Calculated properties

hexagonal Zr2InN (space group P63/mmc, #194)
functional: DFT-r2SCAN
r2SCAN resistivity of a square wire of width 8 nm at 300 K, including any spin-orbit correction: 47.8 μΩ·cm
Drude scattering time τ at 300 K: 11.3 fs
phonon-limited resistivity at 77 K from the Ziman formula (r2SCAN, including any spin-orbit correction): 3.95 μΩ·cm
r2SCAN plasma frequency: 3.74 eV
r2SCAN phonon-limited temperature coefficient of resistivity α at 300 K with any correction for spin-orbit coupling: 0.393 % per K
ratio of worst-direction to best-direction resistivity in r2SCAN, after any SOC correction: 1.14

orthorhombic CaPdIn2 (space group Cmcm, #63)
functional: DFT-r2SCAN
r2SCAN resistivity of a square wire of width 8 nm at 300 K, including any spin-orbit correction: 25.5 μΩ·cm
Drude scattering time τ at 300 K: 13.1 fs
phonon-limited resistivity at 77 K from the Ziman formula (r2SCAN, including any spin-orbit correction): 3.14 μΩ·cm
r2SCAN plasma frequency: 4.87 eV
r2SCAN phonon-limited temperature coefficient of resistivity α at 300 K with any correction for spin-orbit coupling: 0.347 % per K
ratio of worst-direction to best-direction resistivity in r2SCAN, after any SOC correction: 1.80

orthorhombic CaNiIn3 (space group Pnma, #62)
functional: DFT-r2SCAN
r2SCAN resistivity of a square wire of width 8 nm at 300 K, including any spin-orbit correction: 27.9 μΩ·cm
electron transport relaxation time τtr at 300 K (Drude model, r2SCAN, incl. any SOC correction): 16.9 fs
phonon-limited resistivity at 77 K from the Ziman formula (r2SCAN, including any spin-orbit correction): 4.68 μΩ·cm
unscreened plasma frequency (r2SCAN, spin-orbit corrected where applicable): 3.45 eV
r2SCAN phonon-limited temperature coefficient of resistivity α at 300 K with any correction for spin-orbit coupling: 0.349 % per K
ratio of worst-direction to best-direction resistivity in r2SCAN, after any SOC correction: 3.42

orthorhombic CaAg6Al6 (space group Immm, #71)
functional: DFT-r2SCAN
r2SCAN resistivity of a square wire of width 8 nm at 300 K, including any spin-orbit correction: 30.2 μΩ·cm
electron transport relaxation time τtr at 300 K (Drude model, r2SCAN, incl. any SOC correction): 15.7 fs
phonon-limited resistivity at 77 K from the Ziman formula (r2SCAN, including any spin-orbit correction): 2.29 μΩ·cm
unscreened plasma frequency (r2SCAN, spin-orbit corrected where applicable): 4.71 eV
phonon-limited (1/ρ)(dρ/dT) at T = 300 K: 0.367 % per K
ratio of worst-direction to best-direction resistivity in r2SCAN, after any SOC correction: 1.14

tetragonal CaCu4Al8 (space group I4/mmm, #139)
functional: DFT-r2SCAN
r2SCAN resistivity of a square wire of width 8 nm at 300 K, including any spin-orbit correction: 26.1 μΩ·cm
electron transport relaxation time τtr at 300 K (Drude model, r2SCAN, incl. any SOC correction): 22.5 fs
phonon-limited resistivity at 77 K from the Ziman formula (r2SCAN, including any spin-orbit correction): 1.14 μΩ·cm
unscreened plasma frequency (r2SCAN, spin-orbit corrected where applicable): 4.60 eV
r2SCAN phonon-limited temperature coefficient of resistivity α at 300 K with any correction for spin-orbit coupling: 0.392 % per K
ratio of worst-direction to best-direction resistivity in r2SCAN, after any SOC correction: 1.06

orthorhombic TiMoB2 (space group Amm2, #38)
functional: DFT-r2SCAN
r2SCAN resistivity of a square wire of width 8 nm at 300 K, including any spin-orbit correction: 29.6 μΩ·cm
electron transport relaxation time τtr at 300 K (Drude model, r2SCAN, incl. any SOC correction): 34.5 fs
phonon-limited resistivity at 77 K from the Ziman formula (r2SCAN, including any spin-orbit correction): 0.75 μΩ·cm
unscreened plasma frequency (r2SCAN, spin-orbit corrected where applicable): 3.25 eV
r2SCAN phonon-limited temperature coefficient of resistivity α at 300 K with any correction for spin-orbit coupling: 0.472 % per K
ratio of worst-direction to best-direction resistivity in r2SCAN, after any SOC correction: 1.54

tetragonal CaNiSiN (space group P4/nmm, #129)
functional: DFT-r2SCAN
r2SCAN resistivity of a square wire of width 8 nm at 300 K, including any spin-orbit correction: 34.0 μΩ·cm
electron transport relaxation time τtr at 300 K (Drude model, r2SCAN, incl. any SOC correction): 14.8 fs
phonon-limited resistivity at 77 K from the Ziman formula (r2SCAN, including any spin-orbit correction): 2.32 μΩ·cm
unscreened plasma frequency (r2SCAN, spin-orbit corrected where applicable): 3.48 eV
r2SCAN phonon-limited temperature coefficient of resistivity α at 300 K with any correction for spin-orbit coupling: 0.420 % per K
ratio of worst-direction to best-direction resistivity in r2SCAN, after any SOC correction: 2.23

monoclinic Ba5ScO6 (space group C2/m, #12)
functional: DFT-r2SCAN
r2SCAN resistivity of a square wire of width 8 nm at 300 K, including any spin-orbit correction: 94.6 μΩ·cm
Drude scattering time τ at 300 K: 11.8 fs
phonon-limited resistivity at 77 K from the Ziman formula (r2SCAN, including any spin-orbit correction): 9.66 μΩ·cm
r2SCAN plasma frequency: 2.50 eV
r2SCAN phonon-limited temperature coefficient of resistivity α at 300 K with any correction for spin-orbit coupling: 0.377 % per K
ratio of worst-direction to best-direction resistivity in r2SCAN, after any SOC correction: 2.54